HgMgCd$_4$Se$_4$Te$_2$ [Pmm2, orthorhombic] / r2SCAN0+SOC / theoretical smallest direct gap: 1.847 eV